At the vdW-DF3-opt2 level, VNiGe(010) surface (#11) (film 10.1 angstroms in thickness) shows a density of electronic states g(E) within roughly 0.2 eV on either side of the Fermi level of 0.786 states/eV per atom.
According to PBEsol+SOC, Tl$_2$MnSiSe$_4$(100) surface (#121) (film 4.0 angstroms in thickness) (remark: not the ground state; doubtful: it includes the strain energy of another functional's geometry) has a surface energy of 0.2 J/m².
At the MS-B86bl level, the point defect Cl$_{\mathrm{Se}}$ (site 1 of 2) in Nb$_2$MoSe$_2$Te$_4$ (#156) (1/8 substitution) (remark: doubtful: it includes the strain energy of another functional's geometry) shows a substitutional energy of 0.8 eV.
At the DFT (PBEsol) level, the point defect Sr$_{\mathrm{U}}$ in UWB$_4$ (#65) (1/4 substitution) shows a lattice parameter a of 7.349 Å, a lattice parameter b of 9.400 Å, a unit-cell edge length c of 3.625 Å, an average distance from the impurity site to the 18 nearest atoms of 2.841 Å and a per-atom volume change ΔV/V$_0$ of 1.881 %.
According to DFT (PBEsol), the point defect As$_{\mathrm{Te}}$ (site 3 of 3) in a sheet of ordered Sb$_2$S$_{0.5}$Te$_{2.5}$ (1/10 substitution) (remark: doubtful) has a substitutional energy of 0.8 eV.
According to DFT (r2SCAN), the point defect H$_{\mathrm{i}}^{0}$ in La$_2$Au$_3$ZnGa$_4$ (#115) (cell size N$_{atoms}$ = 30) has a density of electronic states g(E) within roughly 0.4 eV on either side of the Fermi level of 0.404 states/eV per atom.
At the DFT (PBEsol) level, the point defect Mo$_{\mathrm{Cd}}$ in CdIn$_2$O$_4$ (#141) (1/4 substitution) shows a substitutional energy of 2.0 eV.
According to r2SCAN+rVV10, ZnHfN$_2$(11$\bar{2}$0) surface (#156) (film 6.5 angstroms in thickness) has an ionization potential (IP) of 4.6 eV.